monoclinic tantalum diarsenide(001) surface (C2/m), 6.7 Å slab
functional: DFT (PBEsol)
surface energy σ: 2.07 J/m²

orthorhombic calcium zirconium sulfide(010) surface (Pnma), 3.7 Å slab
functional: r²SCAN+D3(BJ)
remark: doubtful: it includes the strain energy of another functional's geometry
surface energy σ: 0.57 J/m²

monoclinic Cu3Al4(100) surface (C2/m), 4.4 Å slab
functional: PET-MAD-S 1.6 (machine-learned potential)
surface energy σ: 1.14 J/m²

tetragonal TiAu2(001) surface (I4/mmm), 8.5 Å slab
functional: PET-OMat-S (machine-learned potential)
surface energy σ: 1.55 J/m²

PtAu5 (C2/m), (100) surface, 7.1 Å film
functional: PET-OMat-S (machine-learned potential)
surface energy σ: 0.79 J/m²

monoclinic scandium aluminate(001) surface (C2/m), 17.3 Å slab
functional: DFT (PBEsol)
remark: doubtful: it includes the strain energy of another functional's geometry
surface energy σ: 1.70 J/m²

chalcopyrite copper indium sulfide(110) surface (I-42d), 7.9 Å slab
functional: DFT (PBEsol)
remark: doubtful: it includes the strain energy of another functional's geometry
surface energy σ: 0.49 J/m²

tetragonal CaNiGeH(100) surface (P4/nmm), 3.9 Å slab
functional: DFT (PBEsol)
surface energy σ: 1.08 J/m²

trigonal Sn3STe2(10-10) surface (P-3m1), 11.2 Å slab
functional: DFT (PBEsol)
surface energy σ: 0.40 J/m²

wurtzite aluminum phosphide(11-20) surface, 3.9 Å slab
functional: DFT (LDA)
surface energy σ: 0.93 J/m²

TiIrO4 (Cmmm), (100) surface, 9.6 Å film
functional: RPBE
remark: doubtful: it includes the strain energy of another functional's geometry
surface energy σ: 1.07 J/m²

rock-salt ZrC (Fm-3m), (001) surface, 7.0 Å film
functional: MACE-MPA-0 (machine-learned potential)
surface energy σ: 2.12 J/m²
experiment: ZrC (Fm-3m): mean surface energy = 0.9 J/m²